Calculated properties

Task: estimate the optB88-vdW//rev-vdW-DF2 result for the reaction Al(CH3CH(CH2)CH3)2(EtCp)* → Al(CH3CH(CH2)CH3)2* + (EtCp)* on Al/Co-terminated CoAl(110) (remark: the same calculation in rev-vdW-DF2 missed its lab check).
Answer: transition-state energy referenced to the vapour-phase reactant -2.47 eV

Q: What does r2SCAN+rVV10//rev-vdW-DF2 give for the bond-breaking step H₂O* → OH* + H* on fluorine-precovered iridium (111), 13.6 F nm⁻² (surface cell area 1.03 nm²) (remark: the same calculation in rev-vdW-DF2 missed its lab check on clean surfaces' barriers; any barrier to entering the layer is left out)?
A: The transition-state energy referenced to the vapour-phase reactant is -0.20 eV.

Task: estimate the RPBE//rev-vdW-DF2 result for the reaction Hacac* → acac* + H* on Ru/Si-terminated CsCl-type RuSi(110) (Hacac: acetylacetone (enol), acac: acetylacetonate).
Answer: transition-state energy referenced to the vapour-phase reactant 1.21 eV

Q: What does RPBE//rev-vdW-DF2 give for the reaction SiFI3* → SiI3* + F* on Si-terminated IrSi(011) (axes b < a < c) (remark: the path may rise further; only an estimate, as no saddle converged)?
A: The transition-state energy referenced to the vapour-phase reactant is 0.81 eV.

Task: estimate the RPBE//rev-vdW-DF2 result for CH₃CH₂OH* dissociation to CH₃CH₂O* + H* at the (111) surface of copper.
Answer: transition-state energy referenced to the vapour-phase reactant 1.47 eV

Task: estimate the RPBE//rev-vdW-DF2 result for the reaction SiBr2I2* → SiBrI2* + Br* on Si-terminated NbSi2(10-12) (remark: further bonds break past the saddle).
Answer: transition-state energy referenced to the vapour-phase reactant 0.46 eV

Q: What does r2SCAN+rVV10//rev-vdW-DF2 give for the elementary step *O₂ → 2 *O on Rh(111) in the presence of 1.9 adsorbed EtCp per nm² (surface cell area 1.57 nm²) (remark: the same calculation in rev-vdW-DF2 missed its lab check on clean surfaces' barriers; any barrier to entering the layer is left out; the slab's lower magnetic state isn't used)?
A: The transition-state energy referenced to the vapour-phase reactant is -1.86 eV.

Task: estimate the RPBE//rev-vdW-DF2 result for the dissociation of adsorbed SiClF₃ into adsorbed SiClF₂ and F on the Co/Si-terminated CoSi(100) surface (remark: only an estimate, as no saddle converged).
Answer: transition-state energy referenced to the vapour-phase reactant 1.09 eV